hafnon (HfO4Si), aluminum-on-silicon substitution neighboring an oxygen vacancy defect by DFT-r2SCAN → transition level above valence band (+2/+1) -0.31 eV, transition level above valence band (+1/0) 3.00 eV, transition level above valence band (0/-1) 3.36 eV, transition level above valence band (-1/-2) 5.97 eV, transition level above valence band (-2/-3) 6.07 eV